DFT results

Formula  Space group  Case  Functional  Electronic DOS in a window of about ±0.4 eV centered on the Fermi energy [states/eV per atom]
tetragonal Ca₅Ge₃H  I4/mcm, No. 140  neutral vacant Ge site (9-fold site), 36-atom host supercell  SOGGA11  0.420
trigonal AuV₈Ta₃  P3m1, No. 156  Sc at the Ta position (next to 3 Au, 1 Ta and 12 V), doped with 11.1% scandium  DFT-PBEsol  1.010
hexagonal In₂Pd₄CaSr  P6̄m2, No. 187  neutral vacant Sr site, 32-atom host supercell  r²SCAN+SOC  0.434
SrCa2MgAu4  R-3m  In substituting for Mg, 1 in 4  DFT-r2SCAN  0.487